Calculations on gaseous SnCl2I (name: dichloroiodotin) with r2SCAN-D4//ωB97X-D3(BJ) (remark: not checked against measurements; probably a little low, as the bonds to iodine come out too short) yield a vertical electron affinity (VEA) of 3.13 eV and a VDE of the anion of 4.13 eV.
With B2GP-PLYP-D3(BJ)//ωB97X-D3(BJ), we obtain for gaseous Ni(OMe)2 (name: dimethoxonickel) (remark: not checked against measurements; spin-contaminated) a vertical electron affinity (VEA) of 1.26 eV, an EA_adiab of 1.78 eV and a VDE of the anion of 2.07 eV.
With ωB97M-V//ωB97X-D3(BJ), we obtain for gaseous n-C3F7I (name: heptafluoro-1-iodopropane) (remark: not checked against measurements) a vertical electron affinity (VEA) of 0.10 eV, an EA_adiab of 1.45 eV and a VDE of the anion of 2.94 eV.
With PBE0-D3(BJ)//ωB97X-D3(BJ), we obtain for gaseous CuH(hfac) (name: (hexafluoroacetylacetonato)hydridocopper) (remark: not checked against measurements; the double hybrid and the other functionals disagree) a vertical electron affinity (VEA) of 2.32 eV, an EA_adiab of 2.77 eV and a VDE of the anion of 3.44 eV.